DFT results

We ran r2SCAN ΔSCF on r2SCAN+rVV10 geometries on a surface Hf atom (bonded to 6 O, and to Cl of the adsorbate; 1.3 Å below the adsorbate-free surface's top heavy atom) beside reacted SiH3Cl (split into SiH3 (on O) and Cl (on Hf)) on a-HfO₂ (6.7 OH/nm²) (adsorbed at an areal density of 0.84/nm²) (remark: its lab check passed, but had no case like this; one small patch, and a learned potential made the glass; its calibration, in a metal, may not carry over; other products may be lower; less sure for a transition metal in a compound) and found that its Hf 4f7/2 core-level binding energy (CLBE, from the surface's pre-adsorption vacuum level, aligned to one measured peak) is 21.41 eV.